Compound  Symmetry  Case  Functional  Remark  Result
Hg2Zn6S5Se3  R3m  neutral sulfur vacancy (VS) (site 2 of 5), 48-atom cell, from the pure elements  DFT-r2SCAN  -  formation enthalpy 2.34 eV
Y6Te3Se2  C2/m  sulfur replacing selenium (SSe), 1 in 6  DFT-r2SCAN  -  substitution energy -0.45 eV
Sb4Se3Te3  Cm  freestanding sheet, 1 layer  DFT (LDA)  doubtful: it includes the strain energy of another functional's geometry  formation enthalpy -0.13 eV/atom
Zn2Ge3O8  -  (100)-oriented film, about 10 Å thick (on the ordered crystal's own axes)  vdW-DF3-opt2  -  ionization energy 6.88 eV